Simulation summary

With rev-vdW-DF2, we obtain for NbMo3S4Se4 [Pm] a density of states within about 0.4 eV of the Fermi level of 0.337 states/eV per atom.
Calculations on neutral O_i in Fe [I4/mmm] (32-site supercell) with GGA-PBE yield a density of states within about 0.4 eV of the Fermi level of 1.276 states/eV per atom, a spin polarisation near the Fermi level of 3.31 %, a net spin moment of the cell of 3.998 μB and a largest spin moment on one atom of 1.754 μB.
With r²SCAN, we obtain for F substituting for O in rutile VO2 [P42/mnm] (25% F) a density of states within about 0.4 eV of the Fermi level of 0.403 states/eV per atom, a spin polarisation near the Fermi level of 100 %, a net spin moment of the cell of 3 μB and a largest spin moment on one atom of 1.258 μB.
With GGA-PBEsol, we obtain for neutral V_Cu in fcc Cu (27-site supercell) a density of states within about 0.4 eV of the Fermi level of 0.271 states/eV per atom.
With GGA-PBEsol, we obtain for neutral V_Nb in NbGe2 [P3212] (27-site supercell) a density of states within about 0.4 eV of the Fermi level of 0.366 states/eV per atom.
Calculations on Zn_Ag in Li2AgP [P63/mmc] (1 out of 6) with GGA-PBE yield a density of states within about 0.4 eV of the Fermi level of 0.102 states/eV per atom.
With GGA-PBEsol, we obtain for neutral P_N (site 1 of 5) in Al6N5P [P3m1] (36-site supercell) (remark: doubtful) a density of states within about 0.4 eV of the Fermi level of 0.101 states/eV per atom.
With GGA-PBEsol, we obtain for Zn_Al (next to 8 Al and 4 W) in W2PtAl5 [P4/mmm] (1 out of 20) (remark: doubtful: the average over energy may be far from the value at the Fermi level itself, and can even change the other way) a density of states within about 0.4 eV of the Fermi level of 0.515 states/eV per atom.
With LDA (VWN), we obtain for Nb_Mo in ZrMoS4 [P-6m2] (with 25% niobium) a density of states within about 0.4 eV of the Fermi level of 0.312 states/eV per atom.
Calculations on Li4RhH4 [I4/m] with r²SCAN yield a density of states within about 0.4 eV of the Fermi level of 0.130 states/eV per atom.
Calculations on Ti4S2Se3Te3 [P3m1] with r²SCAN yield a density of states within about 0.4 eV of the Fermi level of 0.488 states/eV per atom.
With rev-vdW-DF2, we obtain for Zn_Al (site 1 of 4) in Al4HfZrC5 [R3m] (1 out of 12) a density of states within about 0.4 eV of the Fermi level of 0.198 states/eV per atom.
With LDA, we obtain for Sn4S3Se4Te [P3m1] a density of states within about 0.4 eV of the Fermi level of 0.166 states/eV per atom.
Calculations on PaPt3 [P63/mmc] with optB88-vdW yield a density of states within about 0.4 eV of the Fermi level of 0.619 states/eV per atom.
With LAK, we obtain for neutral V_Ta in TaTi3Si4 [Pmmm] (32-site supercell) a density of states within about 0.4 eV of the Fermi level of 0.531 states/eV per atom.
With GGA-PBE, we obtain for Pb_Al (site 3 of 3) in GaAl3As4 [P2/m] (1 out of 12) a density of states within about 0.4 eV of the Fermi level of 0.361 states/eV per atom.
Calculations on La9Pd5Pt [P1] with GGA-PBEsol yield a density of states within about 0.4 eV of the Fermi level of 1.027 states/eV per atom and an energy of mixing from La3Pt2 and La3Pd2 in the R-3 structure of -1.200 meV/atom.
Calculations on TiNbCo2 [P4/mmm] with GGA-PBEsol yield a density of states within about 0.4 eV of the Fermi level of 1.170 states/eV per atom, a spin polarisation near the Fermi level of 16.54 % and a largest spin moment on one atom of 1.035 μB.
With LDA, we obtain for Zr substituting for Ta (site 1 of 2) in Ta3Mo2C5 [C2/m] (1 in 9) a density of states within about 0.4 eV of the Fermi level of 0.352 states/eV per atom.
With optB88-vdW, we obtain for neutral V_P in WP [P-6m2] (36-site supercell) a density of states within about 0.4 eV of the Fermi level of 0.464 states/eV per atom.
Calculations on hcp Sc [P63/mmc] with vdW-DF-C09 yield a density of states within about 0.4 eV of the Fermi level of 1.771 states/eV per atom.
With GGA-PBEsol, we obtain for neutral V_Zr (next to 4 C and 2 N) in Zr2CN [P4/mmm] (32-site supercell) a density of states within about 0.4 eV of the Fermi level of 0.239 states/eV per atom.
With GGA-PBEsol, we obtain for a sheet of TaSn2S5Se a density of states within about 0.4 eV of the Fermi level of 0.201 states/eV per atom.
Calculations on neutral O_i in HfNbC2 [R-3m] (28-site supercell) with r²SCAN yield a density of states within about 0.4 eV of the Fermi level of 0.240 states/eV per atom.
With GGA-PBE, we obtain for MoWCr2Si8 [P-1] a density of states within about 0.4 eV of the Fermi level of 0.161 states/eV per atom.
Calculations on P_Ge in Sn2CGe [R3m] (with 14.3% phosphorus) with GGA-PBE yield a density of states within about 0.4 eV of the Fermi level of 0.205 states/eV per atom.
With LDA, we obtain for Cu2Ag4GaSn [Amm2] a density of states within about 0.4 eV of the Fermi level of 0.299 states/eV per atom.
With GGA-PBEsol, we obtain for Zn substituting for Pt in PtPdSi2 [Pmc21] (25% Zn) a density of states within about 0.4 eV of the Fermi level of 0.290 states/eV per atom.
Calculations on Ti substituting for Hf in HfN [Fm-3m] (1 in 16) with BLYP yield a density of states within about 0.4 eV of the Fermi level of 0.288 states/eV per atom.
Calculations on N_O (site 2 of 2) in Sr2Co2O5 [P4/mmm] (with 20% nitrogen) with GGA-PBE (remark: doubtful) yield a density of states within about 0.4 eV of the Fermi level of 0.591 states/eV per atom and a spin polarisation near the Fermi level of -52.73 %.
Calculations on La_Sr in SrCa5 [C2/m] (1 out of 6) with vdW-DF-cx yield a density of states within about 0.4 eV of the Fermi level of 1.169 states/eV per atom.
With PBE+D3(BJ), we obtain for Ge_Ga in β-GaTe (1 out of 16) a density of states within about 0.4 eV of the Fermi level of 0.096 states/eV per atom.